| Compound | Symmetry | Theory | Remark | Mean Mn spin moment together with the spin it induces in its surroundings [μ_B] |
|---|---|---|---|---|
| Zr3MnRh2 | P4/mmm | r²SCAN | With all its spins parallel, the crystal lies 19 meV per spin above this order in r2SCAN, which is far more than in the model. So its spins don't follow the model, and none of these values can be relied on | 2.36 |